DFT results

- β-AgI, Te_I defect, 1 out of 18: GGA-PBEsol substitution energy E_sub 1.35 eV
- black ZnP2, (0 0 1) surface plane, thickness t = 3.7 Å: GGA-PBE VBM depth below vacuum 5.36 eV
- TiSiC2 (space group R3m), (11-20) surface plane, thickness t = 4.8 Å: GGA-PBE EA 4.06 eV
- alpha-Sc, (10-10) surface plane, thickness t = 8.6 Å: GGA-PBE E_surf 1.21 J/m^2
- RhCo (space group P-6m2): GGA-PBEsol cell length a 2.617 Å, c-axis lattice parameter 4.135 Å, crystallographic density Dx 10.96 g/cm3, average nearest-neighbor distance ⟨dNN⟩ 2.561 Å, closest atom–atom distance 2.561 Å
- Mn9Cu3CN2 (space group P-3m1): r²SCAN theoretical electronic band gap 0.00 eV
- Ca2Ir2SO5 (space group Cm): GGA-PBE crystallographic density Dx 7.473 g/cm3, average nearest-neighbor distance ⟨dNN⟩ 2.142 Å, cell length a 10.21 Å, unit-cell parameter b 3.324 Å, c-axis lattice parameter 7.552 Å, angle β between the conventional lattice vectors a and c 91.59 degrees
- rutile HfO2, (0 0 1) surface plane, thickness t = 8.0 Å: HSE06@PBE VBM depth below vacuum 6.45 eV
- GeSi2O6 (space group C2): GGA-PBEsol cell length a 8.657 Å, unit-cell parameter b 4.922 Å, c-axis lattice parameter 5.522 Å
- In3AlN4 (space group P3m1), (11-20) surface plane, thickness t = 3.4 Å: GGA-PBEsol average nearest-neighbor distance ⟨dNN⟩ 1.952 Å, slab thickness between the outermost nuclei 1.994 Å, closest atom–atom distance 1.789 Å
- Ca3La (space group Pm-3m): GGA-PBE crystallographic density Dx 2.598 g/cm3, average nearest-neighbor distance ⟨dNN⟩ 3.883 Å, cell length a 5.492 Å, mean bond length at the Ca site for 12-fold coordination 3.883 Å, mean bond length at the La site for 12-fold coordination 3.883 Å
- MgTe (space group F-43m), (110) surface, 6.9 Å film: HSE06@PBE VBM depth below vacuum 6.17 eV
- Fe (space group Fm-3m): GGA-PBE (remark: doubtful) mean density of states in a window of roughly ±0.4 eV centred on EF 1.751 states/eV per atom
- rock-salt PaN, H_i× defect, 32-atom host supercell: r²SCAN mean density of states in a window of roughly ±0.4 eV centred on EF 0.669 states/eV per atom
- BaCO3 (space group R3m), (11-20) surface plane, thickness t = 10.8 Å: LDA EA 1.56 eV
- SnGeSe4 (space group P2/m), sheet, layer count 2: optB86b-vdW (remark: doubtful) electron work function 5.83 eV
- BaFe2Al9 (space group P6/mmm), Co substituting for Fe, 1 in 4: r²SCAN (remark: doubtful) mean density of states in a window of roughly ±0.4 eV centred on EF 0.429 states/eV per atom
- SnSSe, As_Se defect in a sheet, 14.3% As-doped: PW91 (remark: doubtful: the moment doesn't fit the electron count, so bands are partly filled on this k-mesh) total magnetization of the cell 0.774 Bohr magnetons, largest atomic spin magnetic moment 0.233 Bohr magnetons
- anti-ThCr2Si2-type Gd2BiO2, (1 0 1) surface plane, thickness t = 3.7 Å: GGA-PBEsol magnetization M 2.75 μB/atom
- WMo3S8 (space group Pmm2), neutral W interstitial, 24-atom cell, from the pure elements: GGA-PBE (remark: doubtful: it includes the strain energy of another functional's geometry) E_form 3.41 eV
- Al4TeSe2S (space group P3m1), Bi_Se defect (site 2 of 2), 1 out of 8: PBEsol0 (remark: doubtful) theoretical widest DOS gap near the Fermi level EF 1.135 eV, total magnetization of the cell 0.000 Bohr magnetons, largest atomic spin magnetic moment 0.000 Bohr magnetons
- rutile IrO2, H_i× defect, 24-atom supercell at +0.75% (001) epitaxial strain: GGA-PBEsol mean density of states in a window of roughly ±0.4 eV centred on EF 0.445 states/eV per atom
- TiO2 (space group P6222): r²SCAN theoretical widest DOS gap near the Fermi level EF 3.872 eV, theoretical E_LUMO − E_HOMO 3.872 eV; vs experiment: TiO2 (anatase, I41/amd): band gap = 3.26 eV
- hessite (Ag2Te), (0 0 1) surface plane, thickness t = 15.5 Å: GGA-PBE (remark: doubtful) mean density of states in a window of roughly ±0.2 eV centred on EF 0.046 states/eV per atom